Computed values

bare W(100), one impact of a neutral 8 eV He atom, incident along the normal, on a line that passes 0.35 Å from W 1.5 Å below the top and 1.87 Å from W 3.1 Å below the top, slab at 0 K, depths below the host's highest atom, negative above it by r²SCAN molecular dynamics (remark: one trajectory, not a mean) → total kinetic energy of the slab atoms after 0.7 fs 0.00 eV, total kinetic energy of the slab atoms after 4 fs 0.00 eV, total kinetic energy of the slab atoms after 7.5 fs 0.00 eV, total kinetic energy of the slab atoms after 11.1 fs 0.00 eV, total kinetic energy of the slab atoms after 15.2 fs 0.02 eV, total kinetic energy of the slab atoms after 20 fs 0.14 eV